With PBE0-D3(BJ)/SMD//B3LYP-D4 with no outer waters, we obtain for the aqueous conversion of [ZnF2(H2O)4] (octahedral, singlet) to [ZnF2(H2O)2] (tetrahedral, singlet) (balanced by liquid water) (remark: not checked against measurements) a standard ΔG at 25 °C of -14.0 kJ/mol. With B2GP-PLYP-D3(BJ)//ωB97X-D3(BJ), we obtain for the gas-phase dissociative electron attachment e⁻ + SiHMe → SiH + CH3⁻ (remark: not checked against measurements) a thermochemical threshold Eth(0 K) of 3.08 eV. Calculations on a two-atom system of uncharged Cs and Os in free space (state: lowest found, energy reference: free atoms) with scalar-relativistic CCSD(T) (remark: not checked against measurements) yield an interatomic potential at 0.45 Å of 6116.1 eV, an interatomic potential at 0.5 Å of 4406.8 eV, an interatomic potential at 0.6 Å of 2453.1 eV, an interatomic potential at 0.7 Å of 1419.8 eV, an interatomic potential at 0.8 Å of 847.8 eV and an interatomic potential at 0.9 Å of 527.3 eV. With rev-vdW-DF2//r2SCAN+rVV10, we obtain for the reaction O-H* + SiMe3(NMe2) → O-SiMe3* + HNMe2 (SiMe3(NMe2) = (dimethylamino)trimethylsilane) on hydroxylated monoclinic ZrO2 (-111) surface with a bridging OH density of 4.5 nm⁻² (in-plane cell area 1.33 nm²) (remark: not checked against measurements) an energy of the adsorbed products relative to the separated reactants of -1.27 eV, a ΔE_rxn (separated reactants → separated products) of -0.88 eV and a product desorption energy of 0.39 eV.